Computed values

CaVO3, (100) film, about 8 Å thick, with Se for the outermost O by HSE06 → largest spin moment on one atom 1.504 μB
triiron boride in Pnma by GAM → density of states within about 0.4 eV of the Fermi level 0.645 states/eV per atom, spin polarisation near the Fermi level -49.96 %, largest spin moment on one atom 2.500 μB
Y3AlN in Cmcm, neutral Y vacancy (14-fold site), 30-atom cell by LDA → density of states within about 0.4 eV of the Fermi level 0.758 states/eV per atom
Mg4Sc5Ni intermetallic in P4/mmm by WC (remark: doubtful: a missing or small moment may come from starting with too little spin, or none) → largest spin moment on one atom 0.001 μB
Ba4Bi2S (barium bismuth sulfide) in C2/m, (100) facet, film thickness 12.3 Å by HISS+SOC → calculated band gap 0.30 eV
antimony oxysulfide in C2/m by r²SCAN+D3(BJ) → calculated band gap 1.53 eV
manganese(II) hexafluorotitanate(001) in Fm-3m, film thickness 4.0 Å by PBEsol → net magnetic moment 0.62 μB per atom
Mn2FeGe3 in Cmmm, neutral Ge-on-Fe antisite, 36-atom cell by PBEsol+DMFT → largest lasting moment of a d shell in the paramagnet 1.948 μB, largest instantaneous moment of a d shell 2.584 μB
Y3FeAg intermetallic in P2_1/m, (010) facet, film thickness 7.6 Å by r²SCAN → mean distance to the nearest neighbour 2.592 Å, distance between the film's outermost nuclei 5.920 Å, shortest distance between two atoms 2.224 Å
KOsOBr4 in C2/m, free-standing 2D crystal, 2 layers thick by rVV10 (remark: doubtful) → cleavage energy 0.32 J/m²
RhAl2 intermetallic in Fm-3m by HSE06 → calculated band gap 0.00 eV
ScMo5 in Cmmm, (100) surface, 11.1 Å film by r²SCAN+SOC → work function 4.39 eV
tantala in Pbam by BLYP → hole mass (harmonic mean over directions) 5.138 m_e
manganese(II) titanate(100) in Pnma, film thickness 10.6 Å by PBEsol+U (remark: not the ground state) → net magnetic moment 1.00 μB per atom
titanium(III) chloride in C2/c, free-standing 2D crystal, 2 layers thick by LDA → density of states within about 0.2 eV of the Fermi level 0.829 states/eV per atom, spin polarisation near the Fermi level 99.64 %, largest spin moment on one atom 0.877 μB
Nb3SiN in Cmcm by PBEsol → lowest optical phonon at the zone centre (negative if imaginary) 123.1 cm⁻¹
NiCu5Al4 intermetallic in Cm, (010) facet, film thickness 4.1 Å by HSE06 (remark: doubtful: it includes the strain energy of another functional's geometry) → surface energy 1.38 J/m²
Mg4Al3GaS10 (magnesium aluminum gallium sulfide) in Cm by revTPSS (remark: doubtful: it includes the strain energy of another functional's geometry) → formation energy -1.24 eV per atom
CsRbSrSn2S4 in Cm by r²SCANh (remark: doubtful: it includes the strain energy of another functional's geometry) → energy of mixing from Cs2SrSn2S4 and Rb2SrSn2S4 in the C2/m structure 2.122 meV/atom
Pd8AuIn2 intermetallic in C2/m, (001) facet, film thickness 6.0 Å by HSE06 → density of states within about 0.2 eV of the Fermi level 0.478 states/eV per atom
alpha-NiMoO4 in C2/m by WC → calculated widest gap near the Fermi level 1.095 eV, calculated gap between filled and empty levels 1.095 eV [measured: band gap 2.0 eV]
GeSe2 in I-42d by LDA → calculated widest gap near the Fermi level 1.611 eV, calculated gap between filled and empty levels 1.611 eV [measured: GeSe2 (amorphous): optical gap 2.1 eV (298 K)]
In7GaSe4S4 in P3m1, Sb_{S} center (site 2 of 4), sublattice concentration 1/12 by rVV10 → substitution energy 2.11 eV
B2Al3In3Sb4As4 in C2 by PBEsol → calculated band gap 0.00 eV